When CrAgK2F6 (No. 225) is calculated with PBE+U, the magnetization M is 0.30 μB per atom.
When ZrHfSr2O6 (No. 225) (pressure: 3 GPa) is calculated with GGA-PBEsol, the mean atomic volume is 13.7 Å^3/atom.